Calculated properties

Formula; Symmetry; System; Functional; Result
cubic Th3Ni3Sn4; I-43d, no. 220; (110) surface; r2SCAN meta-GGA; "E_ads(O) from r2SCAN -2.39 eV; E_ads(C) from r2SCAN 2.21 eV; r2SCAN adsorption energy of C relative to that of O 4.59 eV"
NbMnCo4; F-43m; (110) surface, slab: large; r2SCAN meta-GGA; E_ads(O) from r2SCAN -1.746 eV
TaSiAs; P4/nmm; (001) surface, slab: large; r2SCAN meta-GGA; E_ads(O) from r2SCAN 1.64 eV
ScNi2Ge; P63/mmc; (11-20) surface; r2SCAN meta-GGA; E_ads(O) from r2SCAN -1.955 eV
orthorhombic Ca3Ni2Sn3; Cmcm, no. 63; (010) surface; r2SCAN meta-GGA; "E_ads(O) from r2SCAN -1.02 eV; E_ads(C) from r2SCAN 2.74 eV; r2SCAN adsorption energy of C relative to that of O 3.77 eV"
Fe5B3; I4/mcm; (213) surface; r2SCAN meta-GGA; "E_ads(O) from r2SCAN -1.31 eV; E_ads(N) from r2SCAN -1.24 eV; r2SCAN adsorption energy of N relative to that of O 0.072 eV"
tetragonal Hf2Pt9Cd; P4/mmm, no. 123; (001) surface; r2SCAN meta-GGA; "E_ads(O) from r2SCAN 1.43 eV; E_ads(C) from r2SCAN 2.01 eV; r2SCAN adsorption energy of C relative to that of O 0.578 eV"
tetragonal TiMo2B2; P4/mbm, no. 127; (201) surface; r2SCAN meta-GGA; E_ads(O) from r2SCAN -1.903 eV
NaAl12; I4/mmm; (001) surface, slab: large; r2SCAN meta-GGA; E_ads(O) from r2SCAN -1.756 eV
hexagonal InZr3N2; P6_3/mmc, no. 194; (10-10) surface, slab: large; r2SCAN meta-GGA; E_ads(O) from r2SCAN -2.283 eV
HfZr2N; C2221; (201) surface, slab: large; r2SCAN meta-GGA; E_ads(O) from r2SCAN -4.074 eV
orthorhombic ZrGaGe; Cmcm, no. 63; (131) surface, slab: large; r2SCAN meta-GGA; E_ads(O) from r2SCAN -1.412 eV
orthorhombic Ce2Ni5Cu5; Pmmm, no. 47; (001) surface; r2SCAN meta-GGA; "E_ads(O) from r2SCAN -2.49 eV; E_ads(C) from r2SCAN 1.93 eV; r2SCAN adsorption energy of C relative to that of O 4.423 eV"
cubic NaCu6O8; Fm-3m, no. 225; (111) surface; r2SCAN meta-GGA; "E_ads(O) from r2SCAN 3.09 eV; OH adsorption energy (r2SCAN) 0.93 eV; atomic oxygen adsorption energy minus OH adsorption energy from the r²SCAN meta-GGA 2.15 eV"
orthorhombic Ti2AlSi3; Amm2, no. 38; (001) surface; r2SCAN meta-GGA; E_ads(O) from r2SCAN -0.733 eV
eta-carbide-type Ti3Cu3O; -; (111) surface; r2SCAN meta-GGA; "E_ads(O) from r2SCAN -3.53 eV; OOH adsorption energy (r2SCAN) 1.59 eV; atomic oxygen adsorption energy minus OOH adsorption energy from the r²SCAN meta-GGA -5.12 eV"